[r2SCAN on r2SCAN+rVV10 geometries] amorphous InGaZnO4 with 6.9 OH per nm², Ga atom (in CH4GaO; bonded to C and O, and to 2 O of the surface) of the adsorbed product of the step O-GaMe2* + H2O → O-GaMe(OH)* + CH4 (earlier: GaMe3 binds at O-H and loses Me as CH4), coverage 0.86 per nm² (remark: one small patch, and a learned potential made the glass; the surface is metastable, as it has a lower form; the product may have lower forms): ground-state QTAIM charge of Ga = 1.67 e, Bader charge of Ga with the core hole (hole charge included) = 2.01 e, change in adsorbate Bader electron population from the ground state to the core-hole state (overestimates electron transfer) = 0.36
[PBE0-D3(BJ)//ωB97X-D3(BJ)] electron ionization of gaseous HfCl(NH₂) with neutral loss of HfCl to leave NH₂⁺ and 2 free electrons (remark: not checked against measurements; the spin-orbit correction may lower a closed shell slightly too much): thermodynamic energy threshold E_thr at 0 K = 15.62 eV
[HSE06] c-Si, H at an interstitial site, lowest-energy configuration for each charge state: minimum principal component of the elastic dipole tensor, charge state -1, Fermi level at the valence band maximum (positive for expansion) = -1.3 eV, middle eigenvalue of the elastic dipole tensor, charge state -1, EF at the valence band maximum (positive for lattice expansion) = 0.8 eV, elastic dipole tensor, max. principal value (q = -1, EF at VBM, > 0 for expansion) = 0.8 eV
[HSE06 ΔSCF on r2SCAN+rVV10 geometries] β-Si₃N₄(0001) (6.0 NH₂/nm², 6.0 NH/nm²), surface N atom (bonded to 2 Si, and to Zr of the adsorbate; 1.4 Å below the adsorbate-free surface's top heavy atom) beside the adsorbed product of the step N-ZrCl3* + NH3 → N-ZrCl2(NH2)* + HCl (earlier: ZrCl4 binds at N-H and loses Cl as HCl), adsorbed at a surface density of 0.67 × 10¹⁴ per cm² (remark: its lab check passed, but had no case like this; the product may have lower forms): EB(N 1s) (adsorbate-free surface E_vac = 0, calibrated to one experimental line) = 399.72 eV, N 1s CLS relative to the substrate component = -0.72 eV